With PBEsol ΔSCF on r2SCAN+rVV10 geometries, we obtain for a surface Mg atom (bonded to 5 O, and to F of the adsorbate; level with the adsorbate-free surface's top heavy atom; one of 3 alike) beside intact adsorbed hexafluorobutadiene on clean MgO(100) surface (0.71 nm⁻² coverage) (remark: its lab check passed, but had no case like this; its calibration, in a metal, may not carry over; at best metastable, as a reacted form is lower) a Mg 2p3/2 binding energy (referenced to the vacuum level of the adsorbate-free surface, calibrated to one measured line) of 53.91 eV.